DFT results

Within r2SCAN, Co₇SnSi₁₆ (space group Fm3̄m, #225) is found to have a volume of 13.4 Å³/atom.
Within r2SCAN, alpha-gadolinium molybdate (remark: the magnetic order is undecided) is found to have a largest atomic moment of 6.88 μB, a magnetisation of 0.70 T and a lead of parallel spins over the best other order of 0.0 meV per magnetic atom.
Within r2SCAN+rVV10, a neutral tellurium vacancy defect (VTe) in CsBiHgTe₃ (space group Cmcm, #63) (Te-rich) is found to have a formation energy of 1.37 eV.
The (112) surface of Ta4GeB (space group P4/nbm) was studied in r2SCAN, where its surface energy equals 2.74 J/m2.
Within r2SCAN, Eu₅Al₉ (space group R3̄m, #166) is found to have a density of 5.14 g/cm³, an energy above competing phases of 16 meV/atom, a cohesive energy of 3.50 eV/atom and a states at Fermi level of 0.73 per eV per atom.
Ta₂NbSe₂S₄ (space group Cmcm, #63) was studied in vdW-DF3-opt2, where its formation energy equals -1.04 eV/atom.
MgZrAg (space group P4/nmm) was studied in r2SCAN, where its volume equals 20.4 Å³/atom.
Within r2SCAN, Ca2IrSi (space group R3m) is found to have a volume of 27.8 Å³/atom.
Within the study of a defect (r2SCAN, against HSE06's band edges), an interstitial silicon atom (Siᵢ) in cadmium(II) oxide (CdO) (space group Fm3̄m, #225) is found to have a defect's formation energy in mid-gap, under the growth that favours it of -0.94 eV and an interstitial's formation energy in mid-gap, from its element of -5.40 eV.
Within HSEsol, Pb₁₅SnTe₁₆ (space group Im3̄m, #229) is found to have a formation energy of -0.43 eV/atom.
Within r2SCAN, a neutral O vacancy in Ca2PtIrO6 (space group C2/m) is found to have a change of the net moment by a vacancy of 0.00 μB.
Within r2SCAN, ZrCr₄₇C₄₈ (space group P6̄2m, #189) is found to have a net magnetic moment of 0.00 μB/atom.
Within r2SCAN, a ScPt₂B(202̄1) slab (space group P6₂22, #180) is found to have a surface energy of 1.92 J/m2.
Within r2SCAN, Hf₇MoO₁₆ (space group P1, #1) is found to have a bulk modulus of 230 GPa.
Within HSE06+D3, Pb₂Sb₂Te₄S (space group P3̄m1, #164) is found to have a net magnetic moment of 0.00 μB/atom.
Within r2SCAN, Pd₃Pb₂P (space group Cmc2₁, #36) is found to have a net magnetic moment of 0.00 μB/atom.
Within r2SCAN, a W₂Mo₃Si₃(321) slab (space group Ibam, #72) is found to have a work function of 4.41 eV.
SrAg2SiS4 (space group I-42m) was studied in r2SCAN, where its volume equals 21.9 Å³/atom.
Within the study of a defect (r2SCAN+rVV10, against HSE06's band edges, with one trapped carrier's self-interaction removed), a substitutional copper impurity at the cadmium site (CuCd) in CdBe₄Te₅ (space group I4̄m2, #119) is found to have a defect's formation energy in mid-gap, under the growth that favours it of -0.60 eV and a defect's formation energy in mid-gap on its cheapest site, under the growth that favours it of -0.60 eV.
Within r2SCAN+U, scaled to measurement, MgCdBr₄ (space group C2/m, #12) is found to have an energy of Mn²⁺'s emission from r2SCAN+U of 1.90 eV.
An interstitial lithium atom (Liᵢ) in zinc blende GeSi was studied in r2SCAN, where its volume that one added Li atom takes up equals 4.6 Å³ and its change of the cell's net moment with one Li atom added equals 0.00 μB.
defect chalcopyrite zinc aluminum telluride was studied in HSE06, where its calculated least direct gap equals 2.53 eV, its density equals 4.80 g/cm³ and its energy above competing phases equals -10 meV/atom. Measurements on ZnAl2Te4 (I-4) find a density of 4.95 g/cm³ (defect chalcopyrite, structure uncertain).
Within r2SCAN, Hf₂ZrN₄ (space group Cmcm, #63) is found to have a formation energy of -1.86 eV/atom.
Within r2SCAN, YNiAg (space group Pmma, #51) is found to have a density of 7.10 g/cm³, an energy above competing phases of 63 meV/atom, a cohesive energy of 4.16 eV/atom and a states at Fermi level of 0.77 per eV per atom.
Within RPBE, the (114) surface of CuAu (space group Imma) is found to have a work function of 4.57 eV.
ThCu₅Al₇ (space group Imm2, #44) was studied in r2SCAN, where its mean energy of a set of vacancies equals 0.95 eV.
Within r2SCAN+rVV10, a Mg₃Se₂S(010) slab (space group Cc, #9) (same facet, different termination) is found to have a surface energy of 0.67 J/m2.
Within r2SCAN+rVV10, an In₃₂P₃₁S(110) slab (space group P4̄3m, #215) is found to have a surface energy of 0.82 J/m2.
Zr₂O (space group P312, #149) was studied in PBEsol, where its net magnetic moment equals 0.00 μB/atom.
Be₂GeSiN₄ (space group Pmn2₁, #31) was studied in HSE06, where its volume equals 8.7 Å³/atom.
Ba4Mo3O10 (space group P21) was studied in r2SCAN, where its formation energy equals -2.62 eV/atom.
Within r2SCAN+rVV10, Ba₂Ge₂Te₅ (space group Pna2₁, #33) is found to have a formation energy of -1.03 eV/atom.